First-principles data

MgZn2BeTe4 (space group Pc, #7), Sb_Te
functional: r2SCAN, against HSE06's band edges
height of Sb's acceptor level above the valence-band top: 0.78 eV
defect's deepest level, from the nearer band edge: 0.78 eV